First-principles data

additional silver atom in the amorphous Al₃O₃N matrix, charge +1 e, most stable site in each amorphous cell, cell-averaged / r2SCAN (remark: a learned potential made the glass) / Bader charge of Ag: 0.51 e / net spin moment: 0.0 μB